Relaxed structures from a DFT study of Fe on Ga's site in GaAs (F-43m)

They can include metastable forms and reference structures, such as a clean host or a free molecule. Learned potentials proposed many of the starting structures, and made any amorphous part.

A periodic cell (As128FeGa127, net moment 5 μB), relaxed in HSE06:
256
Lattice="-11.3671 11.3671 11.3671 11.3671 -11.3671 11.3671 11.3671 11.3671 -11.3671" pbc="T T T"
Ga 11.37 8.525 -8.525
Ga 8.526 11.37 -8.526
As 7.105 7.105 -7.105
As 12.789 7.103 -7.103
As 9.947 9.947 -7.106
As 7.103 12.788 -7.103
Ga 5.684 5.684 -5.684
Ga 11.366 5.683 -5.683
Ga 8.526 8.526 -5.685
Ga 5.683 11.366 -5.683
As 7.105 4.263 -4.263
As 12.788 4.262 -4.262
As 4.263 7.105 -4.263
As 9.946 7.105 -4.263
As 7.105 9.946 -4.263
As 4.262 12.788 -4.263
Ga 5.684 2.842 -2.842
Ga 11.367 2.841 -2.841
Ga 17.051 2.841 -2.841
Ga 2.842 5.684 -2.842
Ga 8.525 5.684 -2.842
Ga 14.208 5.683 -2.842
Ga 5.684 8.526 -2.842
Ga 11.367 8.525 -2.842
Ga 2.842 11.367 -2.842
Ga 8.525 11.367 -2.842
Ga 5.683 14.209 -2.842
Ga 2.84 17.052 -2.841
As 1.414 1.415 -1.414
As 7.104 1.421 -1.421
As 12.788 1.421 -1.421
As 18.473 1.42 -1.42
As 4.264 4.265 -1.422
As 9.946 4.263 -1.421
As 15.63 4.262 -1.421
As 1.421 7.105 -1.421
As 7.105 7.105 -1.421
As 12.788 7.104 -1.421
As 4.263 9.947 -1.421
As 9.946 9.946 -1.421
As 1.421 12.788 -1.421
As 7.104 12.788 -1.421
As 4.262 15.63 -1.421
As 1.42 18.473 -1.42
Fe 0 0.001 0
Ga 5.682 0 0
Ga 11.367 0 0
Ga 17.051 0 0
Ga 2.842 2.842 -0.003
Ga 8.525 2.842 0
Ga 14.209 2.842 0
Ga 0 5.683 0
Ga 5.684 5.685 0.001
Ga 11.367 5.683 0
Ga 2.842 8.526 0
Ga 8.525 8.526 0
Ga 0 11.367 0
Ga 5.683 11.367 0
Ga 2.842 14.209 0
Ga 0 17.051 0
As 1.413 -1.414 1.414
As 7.104 -1.421 1.421
As 12.788 -1.421 1.421
As 18.473 -1.42 1.42
As -1.414 1.414 1.414
As 4.261 1.421 1.421
As 9.946 1.421 1.421
As 15.63 1.421 1.421
As 1.42 4.261 1.42
As 7.104 4.262 1.421
As 12.788 4.263 1.421
As -1.421 7.104 1.421
As 4.262 7.105 1.421
As 9.946 7.104 1.421
As 1.421 9.946 1.421
As 7.104 9.946 1.421
As -1.421 12.788 1.421
As 4.262 12.788 1.421
As 1.42 15.63 1.421
As -1.42 18.473 1.42
Ga 5.683 -2.842 2.842
Ga 11.367 -2.842 2.842
Ga 17.052 -2.841 2.84
Ga 2.841 -0.003 2.841
Ga 8.525 0 2.842
Ga 14.209 0 2.842
Ga -0.003 2.842 2.842
Ga 5.683 2.841 2.842
Ga 11.367 2.841 2.842
Ga 17.05 2.842 2.842
Ga -2.842 5.684 2.842
Ga 2.841 5.683 2.841
Ga 8.525 5.683 2.842
Ga 14.209 5.683 2.842
Ga 0 8.525 2.842
Ga 5.683 8.525 2.842
Ga 11.366 8.525 2.842
Ga -2.842 11.367 2.842
Ga 2.841 11.367 2.842
Ga 8.525 11.367 2.842
Ga 0 14.209 2.842
Ga 5.683 14.209 2.842
Ga -2.841 17.052 2.841
Ga 2.841 17.05 2.841
As 7.104 -4.263 4.263
As 12.788 -4.262 4.263
As 4.264 -1.421 4.264
As 9.946 -1.421 4.263
As 15.63 -1.421 4.262
As 1.421 1.42 4.261
As 7.104 1.421 4.263
As 12.788 1.421 4.263
As -1.422 4.264 4.264
As 4.262 4.263 4.263
As 9.946 4.262 4.262
As 15.63 4.263 4.263
As -4.263 7.104 4.263
As 1.421 7.104 4.263
As 7.104 7.104 4.263
As 12.788 7.105 4.263
As -1.421 9.946 4.263
As 4.262 9.946 4.263
As 9.946 9.946 4.263
As -4.263 12.788 4.263
As 1.42 12.788 4.263
As 7.104 12.788 4.263
As -1.421 15.63 4.262
As 4.262 15.63 4.263
Ga 5.684 -5.684 5.684
Ga 11.366 -5.683 5.683
Ga 2.842 -2.842 5.684
Ga 8.525 -2.842 5.684
Ga 14.209 -2.841 5.683
Ga 0 0 5.682
Ga 5.684 0.001 5.684
Ga 11.367 0 5.684
Ga -2.842 2.842 5.684
Ga 2.841 2.841 5.683
Ga 8.525 2.842 5.684
Ga 14.208 2.842 5.683
Ga -5.684 5.684 5.684
Ga 0.001 5.684 5.685
Ga 5.683 5.683 5.683
Ga 11.367 5.683 5.683
Ga -2.843 8.525 5.684
Ga 2.841 8.525 5.684
Ga 8.525 8.525 5.684
Ga -5.683 11.366 5.683
Ga -0.001 11.367 5.684
Ga 5.683 11.368 5.683
Ga -2.842 14.209 5.684
Ga 2.842 14.209 5.684
As 7.105 -7.105 7.105
As 12.789 -7.102 7.103
As 4.263 -4.263 7.105
As 9.946 -4.263 7.105
As 1.421 -1.421 7.104
As 7.104 -1.421 7.105
As 12.788 -1.421 7.104
As -1.421 1.421 7.104
As 4.262 1.421 7.104
As 9.946 1.421 7.105
As -4.263 4.263 7.105
As 1.421 4.262 7.105
As 7.104 4.262 7.105
As 12.788 4.263 7.105
As -7.106 7.105 7.105
As -1.422 7.105 7.105
As 4.262 7.104 7.105
As 9.945 7.103 7.104
As -4.263 9.946 7.105
As 1.42 9.946 7.105
As 7.103 9.946 7.103
As -7.103 12.789 7.103
As -1.421 12.788 7.105
As 4.262 12.788 7.105
Ga 11.37 -8.525 8.525
Ga 8.526 -5.685 8.526
Ga 5.683 -2.842 8.526
Ga 11.367 -2.842 8.525
Ga 2.842 -0.001 8.525
Ga 8.525 0 8.526
Ga -0.001 2.842 8.525
Ga 5.683 2.841 8.525
Ga 11.367 2.842 8.525
Ga -2.843 5.684 8.526
Ga 2.842 5.683 8.526
Ga 8.525 5.683 8.526
Ga -5.685 8.526 8.526
Ga 0 8.525 8.526
Ga 5.683 8.525 8.526
Ga 11.364 8.526 8.526
Ga -8.526 11.37 8.526
Ga -2.843 11.367 8.526
Ga 2.841 11.367 8.526
Ga 8.526 11.364 8.526
As 9.947 -7.106 9.947
As 7.105 -4.263 9.946
As 4.263 -1.421 9.947
As 9.946 -1.421 9.946
As 1.42 1.421 9.946
As 7.104 1.421 9.946
As -1.421 4.263 9.946
As 4.262 4.262 9.946
As 9.946 4.262 9.947
As -4.264 7.105 9.946
As 1.42 7.104 9.946
As 7.103 7.103 9.946
As -7.106 9.947 9.947
As -1.422 9.946 9.946
As 4.262 9.946 9.946
As 9.953 9.954 9.954
Ga 8.525 -8.525 11.37
Ga 5.682 -5.683 11.366
Ga 2.841 -2.842 11.367
Ga 8.525 -2.842 11.368
Ga 0 0 11.367
Ga 5.683 0 11.367
Ga -2.842 2.842 11.367
Ga 2.841 2.841 11.367
Ga 8.525 2.842 11.367
Ga -5.683 5.683 11.366
Ga -0.001 5.683 11.367
Ga 5.683 5.683 11.368
Ga -8.526 8.526 11.37
Ga -2.843 8.525 11.368
Ga 2.841 8.525 11.367
Ga 8.525 8.526 11.364
As 7.103 -7.103 12.789
As 4.262 -4.263 12.788
As 1.42 -1.421 12.788
As 7.104 -1.421 12.788
As -1.421 1.421 12.788
As 4.262 1.421 12.788
As -4.263 4.262 12.788
As 1.42 4.263 12.788
As 7.104 4.263 12.788
As -7.103 7.103 12.789
As -1.421 7.104 12.788
As 4.262 7.105 12.788
Ga 5.683 -2.842 14.209
Ga 2.841 0 14.209
Ga 0 2.842 14.209
Ga 5.683 2.842 14.209
Ga -2.842 5.683 14.209
Ga 2.841 5.684 14.209
As 4.262 -1.421 15.63
As 1.42 1.421 15.63
As -1.421 4.262 15.63
As 4.263 4.263 15.63
Ga 2.84 -2.841 17.052
Ga 0 0 17.052
Ga -2.842 2.841 17.052
Ga 2.842 2.842 17.05
As 1.42 -1.42 18.473
As -1.42 1.42 18.473

A periodic cell (As128FeGa127, charge -1, net moment 4 μB), relaxed in HSE06:
256
Lattice="-11.3671 11.3671 11.3671 11.3671 -11.3671 11.3671 11.3671 11.3671 -11.3671" pbc="T T T"
Ga 11.398 8.531 -8.527
Ga 8.531 11.399 -8.527
As 7.108 7.108 -7.108
As 12.788 7.094 -7.091
As 9.947 9.948 -7.114
As 7.093 12.789 -7.091
Ga 5.688 5.688 -5.688
Ga 11.37 5.678 -5.677
Ga 8.533 8.533 -5.691
Ga 5.678 11.371 -5.677
As 7.106 4.265 -4.265
As 12.789 4.257 -4.257
As 4.265 7.107 -4.265
As 9.946 7.105 -4.264
As 7.105 9.947 -4.264
As 4.257 12.789 -4.257
Ga 5.681 2.844 -2.846
Ga 11.368 2.838 -2.838
Ga 17.062 2.833 -2.833
Ga 2.844 5.681 -2.846
Ga 8.527 5.686 -2.844
Ga 14.212 5.68 -2.838
Ga 5.685 8.527 -2.844
Ga 11.369 8.526 -2.844
Ga 2.838 11.368 -2.838
Ga 8.525 11.369 -2.844
Ga 5.679 14.212 -2.838
Ga 2.832 17.062 -2.833
As 7.099 1.42 -1.421
As 12.79 1.419 -1.419
As 4.267 4.267 -1.421
As 9.945 4.262 -1.421
As 15.634 4.26 -1.42
As 1.42 7.099 -1.421
As 7.107 7.107 -1.421
As 12.788 7.104 -1.421
As 4.261 9.945 -1.421
As 9.947 9.947 -1.422
As 1.418 12.79 -1.419
As 7.103 12.788 -1.421
As 4.259 15.634 -1.42
Fe 0 0 0
Ga 5.669 0 0
Ga 11.367 0 0
Ga 17.064 0 0
Ga 2.829 2.829 -0.029
Ga 8.52 2.84 -0.002
Ga 14.213 2.84 0.002
Ga 0 5.669 0
Ga 5.684 5.685 -0.005
Ga 11.367 5.683 0
Ga 2.84 8.521 -0.002
Ga 8.527 8.527 -0.001
Ga 0 11.367 0
Ga 5.682 11.367 0
Ga 2.84 14.213 0.002
Ga 0 17.065 0
As 1.418 -1.419 1.43
As 7.099 -1.42 1.421
As 12.79 -1.419 1.419
As 18.486 -1.417 1.42
As -1.419 1.419 1.43
As 4.247 1.417 1.42
As 9.943 1.419 1.419
As 15.635 1.42 1.421
As 1.416 4.248 1.42
As 7.1 4.26 1.42
As 12.788 4.262 1.421
As -1.421 7.099 1.421
As 4.259 7.1 1.42
As 9.945 7.104 1.421
As 1.418 9.944 1.419
As 7.103 9.946 1.421
As -1.419 12.79 1.419
As 4.261 12.789 1.421
As 1.42 15.635 1.421
As -1.417 18.486 1.42
Ga 5.681 -2.844 2.846
Ga 11.368 -2.838 2.838
Ga 17.062 -2.833 2.833
Ga 2.835 -0.032 2.84
Ga 8.521 -0.002 2.841
Ga 14.213 0.002 2.841
Ga -0.032 2.836 2.84
Ga 5.672 2.833 2.833
Ga 11.366 2.838 2.838
Ga 17.053 2.844 2.846
Ga -2.845 5.681 2.846
Ga 2.832 5.672 2.833
Ga 8.521 5.68 2.838
Ga 14.207 5.686 2.844
Ga -0.002 8.521 2.841
Ga 5.679 8.522 2.838
Ga 11.365 8.526 2.844
Ga -2.838 11.368 2.838
Ga 2.838 11.366 2.838
Ga 8.525 11.365 2.844
Ga 0.002 14.213 2.841
Ga 5.685 14.207 2.844
Ga -2.833 17.062 2.833
Ga 2.844 17.053 2.846
As 7.106 -4.265 4.265
As 12.789 -4.257 4.257
As 4.273 -1.422 4.276
As 9.945 -1.421 4.263
As 15.633 -1.42 4.261
As 1.419 1.42 4.254
As 7.1 1.42 4.261
As 12.788 1.421 4.263
As -1.422 4.273 4.276
As 4.258 4.259 4.259
As 9.944 4.257 4.256
As 15.627 4.265 4.265
As -4.265 7.107 4.265
As 1.42 7.101 4.261
As 7.101 7.101 4.258
As 12.787 7.105 4.264
As -1.421 9.945 4.263
As 4.257 9.945 4.256
As 9.946 9.946 4.265
As -4.257 12.789 4.256
As 1.421 12.789 4.263
As 7.105 12.788 4.264
As -1.42 15.633 4.261
As 4.265 15.628 4.265
Ga 5.688 -5.688 5.688
Ga 11.37 -5.678 5.677
Ga 2.845 -2.846 5.685
Ga 8.527 -2.845 5.687
Ga 14.212 -2.84 5.68
Ga 0 0 5.673
Ga 5.689 -0.004 5.69
Ga 11.367 0 5.684
Ga -2.846 2.846 5.685
Ga 2.834 2.834 5.676
Ga 8.522 2.84 5.68
Ga 14.206 2.845 5.687
Ga -5.688 5.688 5.688
Ga -0.004 5.689 5.69
Ga 5.679 5.679 5.679
Ga 11.363 5.678 5.677
Ga -2.845 8.528 5.687
Ga 2.839 8.522 5.68
Ga 8.521 8.521 5.682
Ga -5.679 11.371 5.677
Ga 0 11.367 5.684
Ga 5.678 11.363 5.677
Ga -2.84 14.212 5.68
Ga 2.845 14.207 5.687
As 7.108 -7.108 7.108
As 4.266 -4.266 7.109
As 9.947 -4.266 7.106
As 1.42 -1.421 7.102
As 7.11 -1.422 7.111
As 12.788 -1.422 7.104
As -1.421 1.421 7.102
As 4.261 1.42 7.103
As 9.946 1.422 7.104
As -4.266 4.266 7.109
As 1.42 4.262 7.103
As 7.102 4.261 7.102
As 12.787 4.266 7.106
As -7.109 7.108 7.108
As -1.423 7.11 7.111
As 4.26 7.102 7.102
As 9.945 7.094 7.091
As -4.267 9.947 7.106
As 1.421 9.946 7.104
As 7.093 9.945 7.091
As -1.422 12.788 7.104
As 4.266 12.787 7.106
Ga 8.534 -5.695 8.534
Ga 5.687 -2.845 8.529
Ga 11.369 -2.846 8.526
Ga 2.841 -0.002 8.523
Ga 8.529 -0.001 8.529
Ga -0.002 2.841 8.523
Ga 5.681 2.84 8.523
Ga 11.365 2.846 8.526
Ga -2.846 5.687 8.529
Ga 2.84 5.682 8.523
Ga 8.522 5.686 8.521
Ga -5.695 8.534 8.534
Ga -0.001 8.529 8.529
Ga 5.686 8.523 8.521
Ga 11.335 8.531 8.527
Ga 8.531 11.335 8.527
Ga -2.846 11.369 8.526
Ga 2.846 11.365 8.526
As 9.95 -7.119 9.947
As 7.107 -4.267 9.948
As 4.263 -1.421 9.946
As 9.948 -1.423 9.948
As 1.42 1.42 9.945
As 7.105 1.422 9.946
As -1.422 4.263 9.946
As 4.26 4.26 9.946
As 9.947 4.268 9.946
As -4.267 7.107 9.948
As 1.421 7.105 9.946
As 7.099 7.1 9.946
As 12.783 7.119 9.947
As -1.424 9.948 9.948
As 4.268 9.947 9.946
As 9.948 9.949 9.937
As -7.12 9.95 9.947
As 7.119 12.784 9.947
Ga 8.537 8.538 11.338
Ga 8.537 -8.538 11.396
Ga 5.682 -5.682 11.372
Ga 2.84 -2.84 11.368
Ga 8.527 -2.846 11.369
Ga 0 0 11.367
Ga 5.684 0 11.367
Ga -2.841 2.84 11.368
Ga 2.84 2.84 11.366
Ga 8.527 2.846 11.365
Ga -5.683 5.682 11.372
Ga 0 5.684 11.367
Ga 5.682 5.682 11.362
Ga -8.538 8.538 11.396
Ga -2.847 8.527 11.369
Ga 2.846 8.527 11.365
As 7.099 -7.1 12.788
As 4.26 -4.26 12.788
As 1.42 -1.42 12.789
As 7.105 -1.422 12.788
As -1.42 1.42 12.789
As 4.263 1.421 12.788
As -4.26 4.26 12.788
As 1.421 4.263 12.788
As 7.107 4.267 12.787
As -7.1 7.1 12.788
As -1.422 7.105 12.788
As 4.266 7.107 12.787
Ga 5.681 -2.84 14.211
Ga 2.841 0.002 14.211
Ga 0.002 2.841 14.211
Ga 5.687 2.845 14.205
Ga -2.84 5.682 14.211
Ga 2.845 5.687 14.205
As 4.261 -1.42 15.631
As 1.42 1.421 15.632
As -1.421 4.262 15.631
As 4.266 4.266 15.625
Ga 2.845 2.846 17.049
Ga 2.834 -2.834 17.058
Ga 0 0 17.061
Ga -2.834 2.834 17.058
As 1.419 -1.42 18.481
As -1.42 1.419 18.481
As 4.273 1.422 18.458
As 1.421 4.273 18.458
Ga 2.835 0.032 19.894
Ga 0.031 2.836 19.894
As 1.418 1.419 21.304

A periodic cell (As128FeGa127, net moment 5 μB), relaxed in DD-r2SCAN (8.6% exact exchange):
256
Lattice="-11.3152 11.3152 11.3152 11.3152 -11.3152 11.3152 11.3152 11.3152 -11.3152" pbc="T T T"
Ga 11.319 8.487 -8.487
Ga 8.487 11.32 -8.487
As 7.072 7.073 -7.072
As 12.73 7.07 -7.07
As 9.901 9.902 -7.074
As 7.07 12.73 -7.07
Ga 5.658 5.658 -5.658
Ga 11.314 5.657 -5.657
Ga 8.487 8.487 -5.659
Ga 5.656 11.314 -5.657
As 7.072 4.244 -4.243
As 12.729 4.243 -4.243
As 4.243 7.072 -4.243
As 9.9 7.073 -4.243
As 7.072 9.901 -4.243
As 4.242 12.73 -4.243
Ga 5.657 2.829 -2.829
Ga 11.314 2.829 -2.828
Ga 16.974 2.828 -2.828
Ga 2.828 5.658 -2.829
Ga 8.486 5.658 -2.829
Ga 14.144 5.657 -2.828
Ga 5.657 8.487 -2.829
Ga 11.315 8.486 -2.829
Ga 2.828 11.315 -2.828
Ga 8.486 11.316 -2.829
Ga 5.657 14.144 -2.828
Ga 2.827 16.974 -2.828
As 1.405 1.406 -1.406
As 7.071 1.414 -1.414
As 12.729 1.414 -1.414
As 18.389 1.414 -1.413
As 4.244 4.245 -1.415
As 9.9 4.243 -1.414
As 15.558 4.243 -1.414
As 1.414 7.072 -1.414
As 7.072 7.072 -1.414
As 12.729 7.072 -1.414
As 4.243 9.901 -1.414
As 9.9 9.901 -1.414
As 1.414 12.73 -1.414
As 7.071 12.73 -1.414
As 4.242 15.559 -1.414
As 1.413 18.389 -1.413
Fe 0 0 0
Ga 5.656 0 0
Ga 11.315 0 0
Ga 16.973 0 0
Ga 2.828 2.828 -0.004
Ga 8.486 2.829 0
Ga 14.144 2.829 0.001
Ga 0 5.657 0
Ga 5.658 5.659 0.001
Ga 11.315 5.658 0
Ga 2.828 8.486 0
Ga 8.486 8.487 0
Ga -0.001 11.315 0
Ga 5.657 11.315 0
Ga 2.828 14.144 0.001
Ga -0.001 16.974 0
As 1.405 -1.406 1.406
As 7.071 -1.414 1.415
As 12.729 -1.414 1.415
As 18.389 -1.413 1.414
As -1.406 1.406 1.406
As 4.241 1.414 1.414
As 9.9 1.414 1.415
As 15.558 1.414 1.414
As 1.413 4.241 1.414
As 7.071 4.243 1.415
As 12.729 4.243 1.415
As -1.415 7.072 1.415
As 4.242 7.072 1.415
As 9.9 7.072 1.415
As 1.414 9.901 1.415
As 7.071 9.901 1.415
As -1.415 12.73 1.415
As 4.243 12.73 1.415
As 1.414 15.559 1.414
As -1.414 18.389 1.414
Ga 5.657 -2.829 2.829
Ga 11.314 -2.828 2.829
Ga 16.974 -2.828 2.828
Ga 2.828 -0.004 2.828
Ga 8.486 0 2.829
Ga 14.144 0 2.829
Ga -0.005 2.828 2.828
Ga 5.656 2.828 2.828
Ga 11.315 2.829 2.829
Ga 16.972 2.829 2.829
Ga -2.829 5.658 2.829
Ga 2.827 5.656 2.828
Ga 8.486 5.658 2.829
Ga 14.143 5.658 2.829
Ga -0.001 8.486 2.829
Ga 5.657 8.486 2.829
Ga 11.314 8.487 2.829
Ga -2.829 11.315 2.829
Ga 2.828 11.315 2.829
Ga 8.486 11.315 2.829
Ga 0 14.144 2.829
Ga 5.657 14.144 2.829
Ga -2.828 16.974 2.828
Ga 2.828 16.973 2.829
As 7.072 -4.243 4.244
As 12.729 -4.243 4.243
As 4.244 -1.415 4.245
As 9.9 -1.414 4.244
As 15.558 -1.414 4.243
As 1.413 1.414 4.241
As 7.071 1.415 4.243
As 12.729 1.414 4.243
As -1.416 4.245 4.245
As 4.242 4.243 4.243
As 9.9 4.243 4.243
As 15.558 4.244 4.244
As -4.244 7.072 4.244
As 1.414 7.072 4.243
As 7.071 7.072 4.243
As 12.729 7.072 4.244
As -1.415 9.901 4.244
As 4.242 9.901 4.243
As 9.9 9.901 4.244
As -4.243 12.73 4.243
As 1.414 12.73 4.243
As 7.072 12.73 4.244
As -1.415 15.559 4.243
As 4.243 15.558 4.244
Ga 5.658 -5.658 5.658
Ga 11.314 -5.657 5.657
Ga 2.828 -2.829 5.658
Ga 8.486 -2.829 5.658
Ga 14.144 -2.829 5.658
Ga 0 0 5.657
Ga 5.658 0.001 5.659
Ga 11.315 0 5.658
Ga -2.829 2.829 5.658
Ga 2.827 2.828 5.657
Ga 8.486 2.829 5.658
Ga 14.143 2.829 5.658
Ga -5.659 5.658 5.658
Ga 0 5.658 5.659
Ga 5.657 5.657 5.657
Ga 11.316 5.657 5.657
Ga -2.83 8.487 5.658
Ga 2.828 8.486 5.658
Ga 8.486 8.486 5.658
Ga -5.657 11.314 5.657
Ga -0.001 11.315 5.658
Ga 5.656 11.316 5.657
Ga -2.829 14.144 5.658
Ga 2.828 14.144 5.658
As 7.072 -7.072 7.073
As 12.73 -7.07 7.071
As 4.243 -4.243 7.073
As 9.9 -4.243 7.073
As 1.414 -1.414 7.072
As 7.072 -1.414 7.073
As 12.729 -1.414 7.072
As -1.415 1.414 7.072
As 4.242 1.415 7.072
As 9.9 1.414 7.072
As -4.244 4.244 7.072
As 1.414 4.243 7.072
As 7.071 4.243 7.072
As 12.729 4.243 7.073
As -7.073 7.073 7.073
As -1.415 7.072 7.073
As 4.242 7.072 7.072
As 9.899 7.07 7.071
As -4.244 9.901 7.073
As 1.414 9.901 7.072
As 7.07 9.9 7.071
As -7.071 12.731 7.071
As -1.415 12.73 7.072
As 4.243 12.73 7.073
Ga 11.319 -8.487 8.487
Ga 8.487 -5.659 8.488
Ga 5.657 -2.829 8.487
Ga 11.315 -2.829 8.487
Ga 2.828 0 8.486
Ga 8.486 0 8.487
Ga -0.001 2.829 8.486
Ga 5.657 2.829 8.486
Ga 11.314 2.829 8.487
Ga -2.83 5.658 8.487
Ga 2.828 5.658 8.486
Ga 8.486 5.657 8.486
Ga -5.66 8.487 8.488
Ga 0 8.487 8.487
Ga 5.657 8.486 8.486
Ga 11.31 8.487 8.487
Ga -8.488 11.32 8.487
Ga -2.83 11.316 8.487
Ga 2.829 11.315 8.487
Ga 8.487 11.311 8.487
As 9.901 -7.074 9.902
As 7.072 -4.243 9.901
As 4.243 -1.414 9.901
As 9.9 -1.415 9.901
As 1.414 1.414 9.901
As 7.071 1.414 9.901
As -1.415 4.243 9.901
As 4.242 4.243 9.901
As 9.9 4.244 9.901
As -4.244 7.073 9.901
As 1.414 7.072 9.901
As 7.07 7.07 9.9
As -7.075 9.902 9.902
As -1.415 9.901 9.901
As 4.243 9.901 9.901
As 9.909 9.91 9.91
Ga 8.487 -8.487 11.32
Ga 5.656 -5.657 11.314
Ga 2.828 -2.828 11.315
Ga 8.486 -2.829 11.316
Ga -0.001 0 11.315
Ga 5.657 0 11.315
Ga -2.829 2.829 11.315
Ga 2.828 2.829 11.316
Ga 8.486 2.829 11.315
Ga -5.657 5.657 11.314
Ga -0.001 5.658 11.315
Ga 5.656 5.657 11.316
Ga -8.488 8.487 11.32
Ga -2.83 8.487 11.316
Ga 2.829 8.486 11.315
Ga 8.487 8.487 11.311
As 7.07 -7.07 12.731
As 4.242 -4.243 12.73
As 1.414 -1.414 12.73
As 7.071 -1.414 12.73
As -1.415 1.414 12.73
As 4.243 1.414 12.73
As -4.243 4.243 12.73
As 1.414 4.243 12.73
As 7.072 4.243 12.73
As -7.071 7.07 12.731
As -1.415 7.072 12.73
As 4.243 7.072 12.73
Ga 5.657 -2.829 14.144
Ga 2.828 0 14.144
Ga 0 2.829 14.144
Ga 5.657 2.829 14.144
Ga -2.829 5.657 14.144
Ga 2.828 5.658 14.144
As 4.242 -1.414 15.559
As 1.414 1.414 15.559
As -1.415 4.243 15.559
As 4.243 4.244 15.558
Ga 2.827 -2.828 16.974
Ga -0.001 0 16.974
Ga -2.828 2.828 16.974
Ga 2.828 2.829 16.973
As 1.413 -1.413 18.389
As -1.414 1.414 18.39
